Computed values

Calculations on tetragonal Cu1 Ni1 Si2 Ta1 (space group I-4m2) with DFT (PBEsol) yield a formation energy per atom of -0.4 eV/atom.

Calculations on RbFeSe2 (space group C2/c) with MACE-MPA-0 (machine-learned potential) yield a formation energy per atom of -0.7 eV/atom.

Calculations on IrPtAl2 (space group Cmme) with DFT (r2SCAN) yield a formation energy per atom of -0.9 eV/atom.

With DFT (PBEsol), we obtain for rhombohedral Ga1 O6 Sc1 Zn3 (space group R3m) a formation energy per atom of -2.1 eV/atom.

With MACE-MPA-0 (machine-learned potential), we obtain for monoclinic Cd3 O6 Sn2 Zn1 (space group C2) a formation energy per atom of -1.2 eV/atom.

Calculations on triclinic Mg1 S1 Sc2 Se1 Te2 (space group P1) with MACE-MPA-0 (machine-learned potential) yield a formation energy per atom of -1.2 eV/atom.

With TM, we obtain for In3PSb2 (space group Pmm2) (remark: doubtful: it includes the strain energy of another functional's geometry) a formation energy per atom of 0.0 eV/atom.

Calculations on tetragonal Cl3 K2 Na1 (space group I4/mmm) with DFT (PBEsol) yield a formation energy per atom of -1.9 eV/atom.

With hybrid DFT (HSE06), we obtain for AgBSe2 (space group Cc) a formation energy per atom of -0.1 eV/atom.

With DFT (r2SCAN), we obtain for trigonal As5 In6 Sb1 (space group P3m1) a formation energy per atom of -0.3 eV/atom.

With DFT (PBEsol), we obtain for rhombohedral Ba2 Hg1 O3 (space group R-3m) a formation energy per atom of -2.0 eV/atom.

Calculations on chalcopyrite zinc germanium phosphide (space group I-42d) with DFT (LDA) yield a formation energy per atom of -0.2 eV/atom. When ZnGeP2 (I-42d) is measured, the formation enthalpy is -96.7 kJ/mol.

Calculations on tetragonal Cu2 Mg1 S4 Si1 (space group I-42m) with DFT (r2SCAN) yield a formation energy per atom of -0.9 eV/atom.

With DFT (PBEsol), we obtain for Na2B2ZrO6 (space group R-3m) a formation energy per atom of -2.6 eV/atom.

With DFT (LDA), we obtain for tetragonal Mo3 Rh2 W3 (space group P-4m2) a formation energy per atom of 0.1 eV/atom.

With DFT (r2SCAN), we obtain for hexagonal Be1 Li1 P1 (space group P6_3/mmc) a formation energy per atom of -0.1 eV/atom.